## Na2NiO2 (space group I4/mmm)
r2SCAN+U results
ρ_calc: 3.27 g/cm³
energy relative to the most stable decomposition products: 56 meV atom⁻¹

## AsNaS2 (space group Cc)
DD-r2SCANH with spin-orbit coupling results
DD-r²SCANH direct–fundamental gap difference Eg,dir − Eg: 0.00 eV